Calculated properties

rutile SnO2 (space group P42/mnm), Ir on Sn's site, charge +2, spin 1/2, about D2h symmetry, nucleus: Sn with 6 O at 2.04 to 2.16 Å, 3.75 Å from the atom with the most spin, mean of 4 alike / r²SCAN on HSE06 geometries (remark: the isotropic part lacks core polarization) / isotropic ¹¹⁹Sn hyperfine coupling a: 20.5 MHz / axial ¹¹⁹Sn hyperfine coupling b (A∥ = a + 2b): 0.61 MHz